Simulation summary

compound  symmetry  case  functional  remark  hole mass (harmonic mean over directions) [m_e]
Hf1 O4 Sn1  No. 26  -  GGA-PBEsol  doubtful  7.090
cubic LaAlO$_3$  No. 221  ε$_{biax}$ = -0.8% in the (001) plane  GGA-PBE  doubtful  0.919